formula  symmetry  case  method  remark  magnetization M [Bohr magnetons per atom]
tetragonal Cs<sub>2</sub>MoF<sub>5</sub>  P4/mmm, #123  -  HSE06  not the ground state  0.38
orthorhombic Co<sub>2</sub>AgAl  Fmmm, #69  -  PBEsol+SOC  -  0.57
cubic Mn<sub>4</sub>Pd<sub>4</sub>BiSb<sub>3</sub>  P-43m, #215  -  TM  -  1.36
tetragonal Co<sub>2</sub>NiAl  P4/mmm, #123  -3% uniaxial strain along [110], other dimensions held  PBEsol  -  0.67